Calculated properties

We ran harmonic transition-state theory on rev-vdW-DF2 on NH3(ads) → NH2(ads) + H(ads) on Mo(110) at a N(CH3)2 precoverage of 2.7 nm⁻² (1.12 nm² cell) (remark: this method missed its lab check on clean surfaces' barriers) and found that its log10 k_f(200 °C) in s⁻¹ is 7.9, its log10 k_f(300 °C) in s⁻¹ is 8.7, its log10 k_f(400 °C) in s⁻¹ is 9.2 and its base-10 logarithm of the per-site reverse rate constant in s⁻¹ at 300 °C and unit coverages is -1.1.

We ran harmonic transition-state theory on r²SCAN+rVV10//rev-vdW-DF2 on the dissociation of Ru(TMM)(CO)* into Ru(CO)* and TMM* on Ru(10-15) (tmm: trimethylenemethane) (remark: the same calculation in rev-vdW-DF2 missed its lab check on barriers) and found that its log10 k_f(200 °C) in s⁻¹ is 5.3, its log10 k_f(300 °C) in s⁻¹ is 6.8, its log10 k_f(400 °C) in s⁻¹ is 7.8 and its base-10 logarithm of the per-site reverse rate constant in s⁻¹ at 300 °C and unit coverages is 6.6.